transition-state theory on rev-vdW-DF2//r²SCAN+rVV10 gives the reaction Hhfac → hfac* + H* (by O-H scission, opening one of the surface's Si-N bonds; Hhfac = hexafluoroacetylacetone (enol)) on amorphous Si3N4 with surface densities of 4.3 NH2 and 4.3 NH per nm² (1.16 nm² supercell, gas pressure 10 Pa) (remark: this method missed its lab check on sticking probabilities; its edge-sharing tetrahedra may be unusually reactive; one patch of a glass that a learned potential made; the slab has a lower form; with estimated vibrations) a common logarithm of the forward reaction rate coefficient (per second, from the adsorbed state) at 250 °C of 10.8. r²SCAN-D4//ωB97X-D3(BJ) gives gaseous Sn(NHMe)4 (name: tetrakis(methylamido)tin) (remark: not checked against measurements) a first vertical ionization energy of 7.30 eV, an adiabatic IE of 7.27 eV, an adiabatic electron affinity (AEA) of 0.39 eV and a vertical detachment energy of the anion of 1.42 eV. RPBE//rev-vdW-DF2 predicts that Pd2Zn [Pnma] (remark: not checked against measurements; counts from a falsely ferromagnetic state of an element) has a Gibbs free energy of formation at 200 °C (harmonic approximation) of -0.440 eV/atom, a Gibbs free energy of formation at 300 °C (harmonic approximation) of -0.438 eV/atom and a Gibbs free energy of formation at 400 °C (harmonic approximation) of -0.436 eV/atom. r²SCAN+rVV10 gives H2O adsorbed on a full inhibitor layer of 2,2,6,6-tetramethyl-3,5-heptanedione (enol) (bound by Hthd → C11H19O2* + ½ H2; 1.3 per nm²) on clean W(110) (1.48 nm² supercell) (remark: this method missed its lab check on layers' densities and losses) a molecular ΔE_ads (negative for binding) of -0.67 eV.